First-principles data

## CaMg2N2 in P-3m1
GGA-PBEsol results
hole mass (harmonic mean over directions): 0.461 m_e

## cubic boron nitride, -2% biaxial strain in the (111) plane
DFT-LDA results
hole mass (harmonic mean over directions): 0.534 m_e
energy relative to the unstrained cell: 17.87 meV/atom
mean in-plane stress, positive in tension: -24.43 GPa

## antifluorite Na2Se in Fm-3m, at 1 GPa
vdW-DF results
remark: doubtful
hole mass (harmonic mean over directions): 0.843 m_e

## AlInP₂ in P3m1, no. 156, -4.5% biaxial strain in the (0001) plane
SCAN results
hole mass (harmonic mean over directions): 0.331 m_e
energy relative to the unstrained cell: 54.23 meV/atom
mean in-plane stress, positive in tension: -8.802 GPa